At the DFT-r2SCAN level, ZnAu4PdMg2 (P4/mmm, no. 123) shows an ε1 at 633 nm of -11 and an imaginary dielectric function ε2(633 nm) of 11.

According to DFT-r2SCAN, Ag2Pt3Pd3 (C2/m, no. 12) has an ε1 at 633 nm of -15 and an imaginary dielectric function ε2(633 nm) of 18.